Sr$_2$Zn$_3$Ga$_4$Pb (P$\bar{4}$m2) / PET-MAD-S 1.6 (machine-learned potential) / cell volume per atom: 21.9 Å³/atom
CsScTe$_2$ (Ama2), with the lattice vectors of CsAlTe$_2$ / GGA-PBEsol / theoretical E$_g$: 1.13 eV